When the Zn4AuCa5 (110) surface (space group P4/mmm) (7.6 Å thick film) is calculated with r2SCAN meta-GGA, the mean distance to the nearest neighbour is 3.061 Å, the distance between the film's outermost nuclei is 5.221 Å and the shortest distance between two atoms is 2.971 Å.